formula  system  functional  remark  enthalpy at 298 K relative to the separated reactants [kJ/mol]
the reactant complex of the gas-phase oxidative addition Ru(C2H5)Cp(CO) + HCl → RuH(C2H5)CpCl(CO)  singlet  PBE0-D3(BJ)//ωB97X-D3(BJ)  not checked against measurements  -30.7